DFT results

We ran r2SCAN on MoReS3Se (P3m1, no. 156) (-3% uniaxial strain along [1-100]) and found that its D(E) averaged from about 0.2 eV below to about 0.2 eV above EF is 0.354 states/eV per atom.